Simulation summary

compound & symmetry & theory & result \\
\hline
CaZnAsH & R-3m & LDA & electron band mass 0.47 m_e \\
orthorhombic LaScNi2Al4 intermetallic & Amm2 & r2SCAN-L & near-Fermi-level density of states (DOS, window half-width ≈ 0.2 eV) 0.627 states/eV per atom \\
MgLa2HfO6 & C2/m & r2SCAN+D3(BJ)-ATM & formation enthalpy -3.67 eV/atom \\
Ga5InN6 & P3m1 & PBEsol & formation enthalpy -0.44 eV/atom \\